With SCAN, we obtain for an antimony dopant on a zirconium site (site 2 of 2) in Mg2Zr3O8 (space group C2/m) (1 in every 6 substituted) (remark: doubtful: it includes the strain energy of another functional's geometry) a substitution energy of 7.7 eV.
Calculations on the neutral oxygen vacancy (site 7 of 7) in Na2S2O7 (space group P-1) (periodic cell with 44 atoms) with TPSSh yield a computed widest gap near the Fermi level of 5.862 eV and a computed gap between filled and empty levels of 5.862 eV.